Relaxed structures from a DFT study of Ta(NMe2)5 adsorbed on bare TiN(111), ending in Ti

They can include metastable forms and reference structures, such as a clean host or a free molecule. Learned potentials proposed many of the starting structures, and made any amorphous part.

A slab (C10H30N62O19TaTi76, net moment 7.7 μB), relaxed in r2SCAN+rVV10 with the first 76 atoms held:
198
Lattice="13.0203 0 0 -6.5102 11.2759 0 0 0 32" pbc="T T F"
O 1.713 0.198 5
O 6.853 0.791 5
O 11.992 1.385 5
O 4.112 1.978 5
O 9.251 2.572 5
O 1.371 3.165 5
O 6.51 3.759 5
O -1.371 4.352 5
O 3.769 4.946 5
O 8.909 5.539 5
O 1.028 6.133 5
O 6.168 6.726 5
O -1.713 7.319 5
O 3.426 7.913 5
O -4.454 8.506 5
O 0.685 9.1 5
O 5.825 9.693 5
O -2.056 10.287 5
O 3.084 10.88 5
Ti 3.426 0.396 5.95
Ti 8.566 0.989 5.95
Ti 0.685 1.583 5.95
Ti 5.825 2.176 5.95
Ti 10.964 2.769 5.95
Ti 3.084 3.363 5.95
Ti 8.223 3.957 5.95
Ti 0.343 4.55 5.95
Ti 5.482 5.143 5.95
Ti -2.398 5.737 5.95
Ti 2.741 6.33 5.95
Ti 7.881 6.924 5.95
Ti 0 7.517 5.95
Ti 5.14 8.111 5.95
Ti -2.741 8.704 5.95
Ti 2.398 9.298 5.95
Ti -5.482 9.891 5.95
Ti -0.343 10.485 5.95
Ti 4.797 11.078 5.95
N 0 0 7.17
N 5.14 0.594 7.17
N 10.279 1.187 7.17
N 2.398 1.78 7.17
N 7.538 2.374 7.17
N -0.343 2.967 7.17
N 4.797 3.561 7.17
N 9.937 4.154 7.17
N 2.056 4.748 7.17
N 7.195 5.341 7.17
N -0.685 5.935 7.17
N 4.454 6.528 7.17
N -3.426 7.122 7.17
N 1.713 7.715 7.17
N 6.853 8.309 7.17
N -1.028 8.902 7.17
N 4.112 9.495 7.17
N -3.769 10.089 7.17
N 1.371 10.682 7.17
Ti 1.713 0.198 8.389
Ti 6.853 0.791 8.389
Ti 11.992 1.385 8.389
Ti 4.112 1.978 8.389
Ti 9.251 2.572 8.389
Ti 1.371 3.165 8.389
Ti 6.51 3.759 8.389
Ti -1.371 4.352 8.389
Ti 3.769 4.946 8.389
Ti 8.909 5.539 8.389
Ti 1.028 6.133 8.389
Ti 6.168 6.726 8.389
Ti -1.713 7.319 8.389
Ti 3.426 7.913 8.389
Ti -4.454 8.506 8.389
Ti 0.685 9.1 8.389
Ti 5.825 9.693 8.389
Ti -2.056 10.287 8.389
Ti 3.084 10.88 8.389
N 3.429 0.403 9.623
N 8.567 0.987 9.616
N 0.688 1.587 9.621
N 5.824 2.183 9.627
N 10.959 2.777 9.621
N 3.088 3.37 9.631
N 8.214 3.964 9.629
N 0.343 4.553 9.622
N 5.482 5.146 9.641
N -2.41 5.74 9.622
N 2.751 6.33 9.631
N 7.871 6.921 9.637
N 0.006 7.519 9.623
N 5.141 8.103 9.636
N -2.741 8.703 9.625
N 2.405 9.291 9.625
N -5.482 9.889 9.624
N -0.342 10.486 9.624
N 4.799 11.074 9.62
Ti 10.282 1.187 10.848
Ti -0.705 5.944 10.844
Ti 0.003 -0.001 10.854
Ti 5.148 0.602 10.863
Ti 2.394 1.798 10.862
Ti 7.547 2.363 10.852
Ti -0.345 2.973 10.853
Ti 4.794 3.548 10.878
Ti 9.92 4.156 10.866
Ti 2.046 4.756 10.871
Ti 7.198 5.349 10.89
Ti 4.459 6.527 10.894
Ti -3.441 7.135 10.872
Ti 1.729 7.709 10.872
Ti 6.85 8.325 10.876
Ti -1.027 8.899 10.859
Ti 4.126 9.495 10.867
Ti -3.765 10.096 10.855
Ti 1.374 10.677 10.855
N 1.72 0.208 12.066
N 6.853 0.794 12.071
N 11.995 1.395 12.061
N 4.115 1.99 12.079
N 9.245 2.576 12.067
N 1.374 3.177 12.079
N 6.507 3.758 12.058
N -1.384 4.354 12.064
N 3.784 4.936 12.076
N 8.892 5.548 12.09
N 1.02 6.134 12.05
N 6.155 6.713 12.109
N -1.717 7.322 12.081
N 3.428 7.904 12.123
N -4.46 8.502 12.094
N 0.689 9.091 12.075
N 5.826 9.696 12.1
N -2.05 10.294 12.073
N 3.091 10.874 12.058
Ti 3.441 0.421 13.17
Ti 8.593 0.968 13.163
Ti 0.689 1.592 13.187
Ti 5.871 2.201 13.249
Ti 10.947 2.765 13.191
Ti 3.085 3.393 13.243
Ti 0.316 4.562 13.162
Ti -2.411 5.733 13.175
Ti 0.023 7.49 13.178
Ti -2.732 8.718 13.19
Ti 2.385 9.312 13.201
Ti -5.465 9.913 13.176
Ti -0.327 10.489 13.19
Ti 4.804 11.112 13.166
Ti 8.181 3.922 13.256
Ti 2.755 6.268 13.295
Ti 7.831 6.915 13.265
Ti 5.12 8.092 13.264
Ti 5.487 5.12 13.404
H 1.737 6.495 14.819
N 6.699 3.484 14.875
H 5.313 1.779 15.112
H 8.768 4.302 15.067
N 3.533 5.008 15.051
H 2.553 8.501 15.135
H 3.568 2.84 15.184
H 8.343 6.257 15.151
H 8.077 8.062 15.154
H 3.228 10.183 15.3
C 2.632 6.034 15.539
N 4.685 8.627 15.458
C 3.319 9.132 15.645
C 6.092 2.396 15.656
C 3.207 3.738 15.743
C 7.875 3.9 15.651
C 8.101 7.135 15.801
H 5.347 10.614 15.825
H 2.13 3.627 15.885
Ta 5.048 6.584 15.854
H 6.842 1.679 16.006
H 6.605 9.379 15.978
H 3.11 6.877 16.14
H 8.305 3.061 16.206
C 5.554 9.587 16.167
H 7.635 4.721 16.329
H 1.951 5.632 16.292
H -4.017 7.246 16.413
H 5.538 2.782 16.514
N 6.91 6.948 16.572
H 3.712 3.684 16.708
H 3.007 9.134 16.701
H 5.375 9.56 17.253
N 4.634 5.75 17.708
H 6.384 4.579 17.82
C 7.161 7.356 17.957
H 7.571 8.373 17.989
H 2.849 6.797 18.164
C 5.477 4.783 18.385
H 7.895 6.695 18.436
C 3.469 5.983 18.54
H 6.241 7.339 18.537
H 4.955 3.825 18.552
H 2.834 5.085 18.643
H 5.777 5.142 19.382
H 3.778 6.262 19.559

A slab (C10H30N62O19TaTi76, net moment 4.7 μB), relaxed in r2SCAN+rVV10 with the first 76 atoms held:
198
Lattice="13.0203 0 0 -6.5102 11.2759 0 0 0 32" pbc="T T F"
O 1.713 0.198 5
O 6.853 0.791 5
O 11.992 1.385 5
O 4.112 1.978 5
O 9.251 2.572 5
O 1.371 3.165 5
O 6.51 3.759 5
O -1.371 4.352 5
O 3.769 4.946 5
O 8.909 5.539 5
O 1.028 6.133 5
O 6.168 6.726 5
O -1.713 7.319 5
O 3.426 7.913 5
O -4.454 8.506 5
O 0.685 9.1 5
O 5.825 9.693 5
O -2.056 10.287 5
O 3.084 10.88 5
Ti 3.426 0.396 5.95
Ti 8.566 0.989 5.95
Ti 0.685 1.583 5.95
Ti 5.825 2.176 5.95
Ti 10.964 2.769 5.95
Ti 3.084 3.363 5.95
Ti 8.223 3.957 5.95
Ti 0.343 4.55 5.95
Ti 5.482 5.143 5.95
Ti -2.398 5.737 5.95
Ti 2.741 6.33 5.95
Ti 7.881 6.924 5.95
Ti 0 7.517 5.95
Ti 5.14 8.111 5.95
Ti -2.741 8.704 5.95
Ti 2.398 9.298 5.95
Ti -5.482 9.891 5.95
Ti -0.343 10.485 5.95
Ti 4.797 11.078 5.95
N 0 0 7.17
N 5.14 0.594 7.17
N 10.279 1.187 7.17
N 2.398 1.78 7.17
N 7.538 2.374 7.17
N -0.343 2.967 7.17
N 4.797 3.561 7.17
N 9.937 4.154 7.17
N 2.056 4.748 7.17
N 7.195 5.341 7.17
N -0.685 5.935 7.17
N 4.454 6.528 7.17
N -3.426 7.122 7.17
N 1.713 7.715 7.17
N 6.853 8.309 7.17
N -1.028 8.902 7.17
N 4.112 9.495 7.17
N -3.769 10.089 7.17
N 1.371 10.682 7.17
Ti 1.713 0.198 8.389
Ti 6.853 0.791 8.389
Ti 11.992 1.385 8.389
Ti 4.112 1.978 8.389
Ti 9.251 2.572 8.389
Ti 1.371 3.165 8.389
Ti 6.51 3.759 8.389
Ti -1.371 4.352 8.389
Ti 3.769 4.946 8.389
Ti 8.909 5.539 8.389
Ti 1.028 6.133 8.389
Ti 6.168 6.726 8.389
Ti -1.713 7.319 8.389
Ti 3.426 7.913 8.389
Ti -4.454 8.506 8.389
Ti 0.685 9.1 8.389
Ti 5.825 9.693 8.389
Ti -2.056 10.287 8.389
Ti 3.084 10.88 8.389
N 3.42 0.39 9.622
N 8.571 0.993 9.624
N 0.681 1.579 9.625
N 5.819 2.172 9.62
N 10.961 2.768 9.629
N 3.077 3.36 9.621
N 8.22 3.961 9.622
N 0.339 4.548 9.626
N 5.48 5.143 9.619
N -2.398 5.744 9.622
N 2.734 6.329 9.624
N 7.887 6.923 9.633
N 0.002 7.528 9.625
N 5.145 8.113 9.622
N -2.734 8.702 9.634
N 2.405 9.306 9.627
N -5.481 9.889 9.627
N -0.335 10.489 9.627
N 4.794 11.081 9.633
Ti 9.927 4.19 10.844
Ti 5.119 0.584 10.853
Ti 10.265 1.182 10.881
Ti 2.384 1.769 10.86
Ti 7.53 2.381 10.852
Ti -0.331 2.96 10.864
Ti 4.794 3.55 10.853
Ti 2.042 4.748 10.862
Ti 7.189 5.343 10.859
Ti -0.68 5.953 10.858
Ti 4.446 6.53 10.855
Ti -3.415 7.108 10.886
Ti 1.72 7.736 10.859
Ti 6.858 8.31 10.876
Ti -1.014 8.923 10.873
Ti 4.128 9.495 10.868
Ti -3.768 10.08 10.869
Ti 1.389 10.698 10.87
Ti 6.506 11.269 10.871
N 6.86 0.8 12.036
N 9.238 2.579 12.041
N -1.368 4.367 12.016
N 1.709 0.192 12.105
N 11.994 1.374 12.07
N 4.1 1.974 12.064
N 1.367 3.162 12.065
N 6.476 3.756 12.069
N 3.753 4.937 12.066
N 8.928 5.549 12.149
N 1.023 6.13 12.081
N 6.163 6.722 12.072
N -1.718 7.306 12.107
N 3.433 7.899 12.063
N -4.427 8.483 12.085
N 0.7 9.139 12.078
N 5.827 9.698 12.108
N -2.05 10.283 12.081
N 3.081 10.918 12.112
Ti 8.19 3.947 13.145
Ti 3.466 0.381 13.178
Ti 0.674 1.571 13.232
Ti 5.84 2.148 13.198
Ti 10.937 2.792 13.178
Ti 3.051 3.348 13.175
Ti 0.287 4.53 13.234
Ti 5.438 5.133 13.177
Ti 2.731 6.326 13.194
Ti 7.87 6.95 13.222
Ti 0 7.525 13.176
Ti 5.122 8.088 13.178
Ti -2.721 8.714 13.198
Ti 2.423 9.326 13.159
Ti -5.482 9.879 13.225
Ti -0.297 10.539 13.237
Ti 4.824 11.104 13.254
Ti 8.529 1.091 13.436
Ti -2.324 5.615 13.385
H 1.449 10.58 14.12
H -0.533 6.058 14.16
N -6.383 11.159 14.71
H 1.756 1.36 14.907
C -1.37 4.108 14.924
C 6.832 1.169 14.995
H 8.875 6.397 14.991
H -1.593 2.932 15.122
H 4.709 10.172 15.053
H 6.062 1.957 15.236
H 7.045 6.513 15.246
H 6.381 0.247 15.419
N 7.84 4.544 15.403
N -2.366 5.02 15.44
C 1.015 0.724 15.514
Ta 9.435 3.174 15.529
H -0.417 4.185 15.49
C 7.989 5.989 15.541
N 8.135 1.393 15.59
C 5.565 10.695 15.594
H 5.741 4.609 15.845
H 1.706 0.118 16.11
H 11.657 0.235 16.192
H 0.462 1.403 16.17
H 5.918 9.888 16.247
H 1.737 10.625 16.171
C 6.684 4.221 16.265
H 6.568 3.153 16.412
H -0.953 6.261 16.402
C 8.431 0.343 16.588
C -1.937 5.819 16.592
H 8.168 6.298 16.579
H -2.638 6.64 16.744
H 9.474 0.406 16.892
H -0.678 2.728 17.126
H 6.823 4.688 17.249
N 10.252 2.733 17.343
H 7.795 0.466 17.472
H -1.896 5.213 17.503
C -1.441 2.561 17.885
H 8.26 2.786 18.049
H 11.721 1.55 18.301
C 9.282 2.699 18.427
H -1.248 3.269 18.706
H 9.343 1.76 18.998
H 9.449 3.527 19.131

A slab (C10H30N62O19TaTi76, net moment 7.9 μB), relaxed in r2SCAN+rVV10 with the first 76 atoms held:
198
Lattice="13.0203 0 0 -6.5102 11.2759 0 0 0 32" pbc="T T F"
O 1.713 0.198 5
O 6.853 0.791 5
O 11.992 1.385 5
O 4.112 1.978 5
O 9.251 2.572 5
O 1.371 3.165 5
O 6.51 3.759 5
O -1.371 4.352 5
O 3.769 4.946 5
O 8.909 5.539 5
O 1.028 6.133 5
O 6.168 6.726 5
O -1.713 7.319 5
O 3.426 7.913 5
O -4.454 8.506 5
O 0.685 9.1 5
O 5.825 9.693 5
O -2.056 10.287 5
O 3.084 10.88 5
Ti 3.426 0.396 5.95
Ti 8.566 0.989 5.95
Ti 0.685 1.583 5.95
Ti 5.825 2.176 5.95
Ti 10.964 2.769 5.95
Ti 3.084 3.363 5.95
Ti 8.223 3.957 5.95
Ti 0.343 4.55 5.95
Ti 5.482 5.143 5.95
Ti -2.398 5.737 5.95
Ti 2.741 6.33 5.95
Ti 7.881 6.924 5.95
Ti 0 7.517 5.95
Ti 5.14 8.111 5.95
Ti -2.741 8.704 5.95
Ti 2.398 9.298 5.95
Ti -5.482 9.891 5.95
Ti -0.343 10.485 5.95
Ti 4.797 11.078 5.95
N 0 0 7.17
N 5.14 0.594 7.17
N 10.279 1.187 7.17
N 2.398 1.78 7.17
N 7.538 2.374 7.17
N -0.343 2.967 7.17
N 4.797 3.561 7.17
N 9.937 4.154 7.17
N 2.056 4.748 7.17
N 7.195 5.341 7.17
N -0.685 5.935 7.17
N 4.454 6.528 7.17
N -3.426 7.122 7.17
N 1.713 7.715 7.17
N 6.853 8.309 7.17
N -1.028 8.902 7.17
N 4.112 9.495 7.17
N -3.769 10.089 7.17
N 1.371 10.682 7.17
Ti 1.713 0.198 8.389
Ti 6.853 0.791 8.389
Ti 11.992 1.385 8.389
Ti 4.112 1.978 8.389
Ti 9.251 2.572 8.389
Ti 1.371 3.165 8.389
Ti 6.51 3.759 8.389
Ti -1.371 4.352 8.389
Ti 3.769 4.946 8.389
Ti 8.909 5.539 8.389
Ti 1.028 6.133 8.389
Ti 6.168 6.726 8.389
Ti -1.713 7.319 8.389
Ti 3.426 7.913 8.389
Ti -4.454 8.506 8.389
Ti 0.685 9.1 8.389
Ti 5.825 9.693 8.389
Ti -2.056 10.287 8.389
Ti 3.084 10.88 8.389
N 3.425 0.399 9.623
N 8.57 0.998 9.627
N 0.68 1.589 9.633
N 5.82 2.182 9.626
N 10.968 2.773 9.632
N 3.076 3.365 9.635
N 8.222 3.956 9.626
N 0.34 4.545 9.638
N 5.477 5.14 9.63
N -2.393 5.734 9.627
N 2.737 6.324 9.628
N 7.878 6.918 9.62
N 0.003 7.517 9.625
N 5.135 8.105 9.623
N -2.736 8.705 9.618
N 2.4 9.305 9.621
N -5.485 9.893 9.622
N -0.336 10.488 9.624
N 4.799 11.084 9.63
Ti -3.428 7.129 10.841
Ti 0.006 0.007 10.867
Ti 5.141 0.594 10.854
Ti 10.294 1.186 10.871
Ti 2.399 1.771 10.877
Ti 7.523 2.38 10.866
Ti -0.359 2.974 10.898
Ti 4.775 3.557 10.872
Ti 9.931 4.165 10.86
Ti 2.06 4.739 10.885
Ti 7.198 5.332 10.872
Ti -0.686 5.943 10.867
Ti 4.439 6.524 10.87
Ti 1.724 7.733 10.855
Ti 6.851 8.304 10.854
Ti -1.019 8.897 10.864
Ti 4.12 9.494 10.857
Ti -3.774 10.092 10.851
Ti 1.378 10.703 10.862
N 9.249 2.577 12.034
N 1.031 6.14 12.036
N 1.714 0.185 12.096
N 6.862 0.798 12.082
N 11.983 1.394 12.123
N 4.097 1.985 12.086
N 1.362 3.168 12.094
N 6.509 3.762 12.087
N -1.363 4.356 12.105
N 3.75 4.945 12.104
N 8.908 5.537 12.077
N 6.159 6.718 12.072
N -1.707 7.312 12.078
N 3.42 7.912 12.08
N -4.453 8.5 12.062
N 0.692 9.113 12.069
N 5.825 9.688 12.065
N -2.044 10.285 12.064
N 3.087 10.898 12.071
Ti 3.451 0.375 13.177
Ti 0.672 1.582 13.228
Ti 5.814 2.172 13.181
Ti 5.471 5.141 13.186
Ti -2.415 5.741 13.164
Ti 2.674 6.351 13.244
Ti 7.879 6.917 13.182
Ti 0.052 7.521 13.236
Ti 5.131 8.101 13.192
Ti -2.737 8.697 13.169
Ti 2.413 9.335 13.172
Ti -5.475 9.854 13.166
Ti -0.323 10.494 13.19
Ti 4.786 11.05 13.203
Ti 8.576 1.053 13.256
Ti 10.937 2.808 13.282
Ti 3.045 3.36 13.276
Ti 8.24 3.908 13.281
Ti 0.363 4.548 13.335
N 9.291 2.639 14.83
N 0.897 6.294 14.841
H 8.767 4.766 15.021
H -0.733 7.832 14.968
H 8.99 0.489 15.143
H 5.654 10.534 15.139
H 11.323 0.891 15.207
H 3.229 4.271 15.154
H 3.074 6.352 15.219
H 3.55 2.487 15.336
N 0.413 0.969 15.403
C -0.256 6.908 15.497
C 12.159 0.287 15.62
C 9.001 3.834 15.63
H -1.076 6.199 15.648
C 8.901 1.49 15.659
Ta 0.169 3.001 15.745
C 2.07 6.459 15.714
C 3.234 3.416 15.879
H -5.037 10.465 15.88
H 2.425 0.679 15.985
H 7.879 1.585 16.039
C 1.44 0.249 16.171
H 9.885 4.155 16.19
H 2.097 7.458 16.157
H 8.148 3.689 16.302
H 9.584 1.35 16.503
H 2.087 5.692 16.496
H 0.007 7.374 16.452
N 1.976 3.283 16.553
H 4.064 3.656 16.556
H 11.947 0.084 16.678
H 1.228 0.296 17.251
N -0.917 3.612 17.333
H 0.083 5.447 17.542
H 11.168 1.763 17.699
C 2.168 3.089 17.991
C -0.735 4.89 17.996
H -1.639 5.516 17.96
C 11.249 2.759 18.134
H 2.808 2.219 18.186
H 10.231 3.165 18.238
H 2.654 3.964 18.443
H 1.214 2.925 18.491
H -1.364 2.645 19.15
H -0.484 4.736 19.055

A slab (C10H30N62O19TaTi76, net moment 14.1 μB), relaxed in r2SCAN+rVV10 with the first 76 atoms held:
198
Lattice="13.0203 0 0 -6.5102 11.2759 0 0 0 32" pbc="T T F"
O 1.713 0.198 5
O 6.853 0.791 5
O 11.992 1.385 5
O 4.112 1.978 5
O 9.251 2.572 5
O 1.371 3.165 5
O 6.51 3.759 5
O -1.371 4.352 5
O 3.769 4.946 5
O 8.909 5.539 5
O 1.028 6.133 5
O 6.168 6.726 5
O -1.713 7.319 5
O 3.426 7.913 5
O -4.454 8.506 5
O 0.685 9.1 5
O 5.825 9.693 5
O -2.056 10.287 5
O 3.084 10.88 5
Ti 3.426 0.396 5.95
Ti 8.566 0.989 5.95
Ti 0.685 1.583 5.95
Ti 5.825 2.176 5.95
Ti 10.964 2.769 5.95
Ti 3.084 3.363 5.95
Ti 8.223 3.957 5.95
Ti 0.343 4.55 5.95
Ti 5.482 5.143 5.95
Ti -2.398 5.737 5.95
Ti 2.741 6.33 5.95
Ti 7.881 6.924 5.95
Ti 0 7.517 5.95
Ti 5.14 8.111 5.95
Ti -2.741 8.704 5.95
Ti 2.398 9.298 5.95
Ti -5.482 9.891 5.95
Ti -0.343 10.485 5.95
Ti 4.797 11.078 5.95
N 0 0 7.17
N 5.14 0.594 7.17
N 10.279 1.187 7.17
N 2.398 1.78 7.17
N 7.538 2.374 7.17
N -0.343 2.967 7.17
N 4.797 3.561 7.17
N 9.937 4.154 7.17
N 2.056 4.748 7.17
N 7.195 5.341 7.17
N -0.685 5.935 7.17
N 4.454 6.528 7.17
N -3.426 7.122 7.17
N 1.713 7.715 7.17
N 6.853 8.309 7.17
N -1.028 8.902 7.17
N 4.112 9.495 7.17
N -3.769 10.089 7.17
N 1.371 10.682 7.17
Ti 1.713 0.198 8.389
Ti 6.853 0.791 8.389
Ti 11.992 1.385 8.389
Ti 4.112 1.978 8.389
Ti 9.251 2.572 8.389
Ti 1.371 3.165 8.389
Ti 6.51 3.759 8.389
Ti -1.371 4.352 8.389
Ti 3.769 4.946 8.389
Ti 8.909 5.539 8.389
Ti 1.028 6.133 8.389
Ti 6.168 6.726 8.389
Ti -1.713 7.319 8.389
Ti 3.426 7.913 8.389
Ti -4.454 8.506 8.389
Ti 0.685 9.1 8.389
Ti 5.825 9.693 8.389
Ti -2.056 10.287 8.389
Ti 3.084 10.88 8.389
N 3.426 0.399 9.626
N 8.567 0.991 9.627
N 0.686 1.585 9.627
N 5.824 2.18 9.629
N 10.964 2.771 9.628
N 3.084 3.366 9.631
N 8.224 3.958 9.628
N 0.345 4.551 9.629
N 5.481 5.144 9.63
N -2.398 5.737 9.628
N 2.742 6.329 9.631
N 7.881 6.923 9.627
N 0.001 7.517 9.626
N 5.137 8.107 9.628
N -2.742 8.704 9.624
N 2.397 9.297 9.626
N -5.484 9.891 9.624
N -0.343 10.487 9.626
N 4.795 11.079 9.626
Ti -0.001 0 10.859
Ti 5.139 0.597 10.863
Ti 10.28 1.192 10.87
Ti 2.401 1.788 10.869
Ti 7.537 2.377 10.865
Ti -0.348 2.968 10.864
Ti 4.793 3.56 10.874
Ti 9.939 4.155 10.874
Ti 2.059 4.751 10.88
Ti 7.193 5.343 10.865
Ti -0.689 5.938 10.861
Ti 4.448 6.53 10.875
Ti -3.426 7.122 10.865
Ti 1.716 7.713 10.869
Ti 6.852 8.308 10.862
Ti -1.028 8.905 10.86
Ti 4.111 9.497 10.862
Ti -3.772 10.092 10.859
Ti 1.37 10.686 10.863
N 1.713 0.198 12.073
N 6.853 0.792 12.079
N 11.988 1.385 12.081
N 4.108 1.982 12.092
N 9.254 2.573 12.091
N 1.372 3.165 12.085
N 6.511 3.76 12.081
N -1.373 4.353 12.085
N 3.764 4.947 12.101
N 8.909 5.54 12.085
N 1.029 6.135 12.086
N 6.165 6.727 12.081
N -1.717 7.321 12.079
N 3.424 7.911 12.088
N -4.456 8.506 12.078
N 0.686 9.103 12.076
N 5.825 9.693 12.075
N -2.055 10.289 12.072
N 3.083 10.882 12.078
Ti 3.429 0.381 13.195
Ti 8.564 0.986 13.207
Ti 0.682 1.57 13.188
Ti 5.833 2.174 13.206
Ti 10.97 2.77 13.238
Ti 8.222 3.958 13.209
Ti 0.343 4.552 13.191
Ti 5.492 5.144 13.204
Ti -2.4 5.742 13.22
Ti 7.879 6.922 13.207
Ti -0.006 7.525 13.191
Ti 5.144 8.117 13.201
Ti -2.744 8.717 13.197
Ti 2.402 9.305 13.2
Ti -5.478 9.891 13.202
Ti -0.341 10.483 13.204
Ti 4.797 11.067 13.2
Ti 3.08 3.364 13.254
Ti 2.736 6.336 13.259
H 2.369 7.218 15.231
H 11.59 2.25 15.381
H 2.061 2.644 15.51
H 3.651 3.51 15.479
H 3.049 5.626 15.8
H -2.431 5.927 15.836
H -0.868 6.778 15.794
H 0.462 1.117 16.125
C 2.907 2.962 16.131
H -1.996 3.778 16.148
C 2.646 6.584 16.134
C -1.534 2.816 16.351
H 0.748 8.339 16.403
H 3.451 2.061 16.452
C -1.668 6.45 16.461
H 3.451 7.162 16.608
H 10.799 2.196 16.944
H -2.179 7.342 16.855
N -0.239 2.94 16.974
N 1.493 6.433 16.978
C 0.32 1.603 17.109
N 2.475 3.778 17.224
C 1.002 7.765 17.31
H 4.379 4.697 17.436
N -1.154 5.599 17.498
H 1.28 1.617 17.621
Ta 0.661 4.67 17.615
H -0.373 0.957 17.666
H 1.781 8.335 17.834
H 9.964 4.743 17.896
H 0.116 7.715 17.94
C 3.631 4.153 18.031
H 4.128 3.258 18.431
C -2.226 5.24 18.417
H 3.335 4.788 18.866
H -2.639 6.14 18.894
H -1.863 4.568 19.195
N 0.77 4.598 19.576
H 0.895 2.503 19.66
H 0.656 6.679 19.842
C 0.89 3.365 20.327
C 0.748 5.767 20.431
H 1.82 3.351 20.911
H 0.053 3.25 21.029
H 1.669 5.836 21.027
H -0.099 5.725 21.13
